compound  symmetry  system  measured  theory  remark  calculated energy gap [eV]
HfAuIn  #216  -1% biaxial strain in the (001) plane  -  PBE0  -  1.2
Ba₂Mn₃As₂O₂  #119  -  -  HISS  doubtful  0.8
ordered Mg₀.₄Zn₀.₆S₀.₂Te₀.₈  #160  +1% biaxial strain in the (11-20) plane  -  HSE06  -  2.0
HfFe5  F-43m  -  -  r2SCAN+rVV10  -  0.0
ordered AlAs₀.₈Sb₀.₂  #82  -  -  HSE06  -  2.0
Ru₂Ga₃  #139  -  -  HSE06  -  0.0
BaAgZnAl₂  #44  -  -  BLYP  -  0.0
CoGe2  Cmce  -  CoGe2 (phase not stated): band gap 0 eV (metallic, no gap)  WC  -  0.0
Cu2YBiO6  R3  -  -  HSE06  doubtful  1.2
MgLaScCd  #44  -  -  HSE06  -  0.0
Fe₂BiSbO₈  #71  -  -  LDA+U  not the ground state  0.2
Sr2SeS2  C2/m  -  -  rMGGAC  -  1.9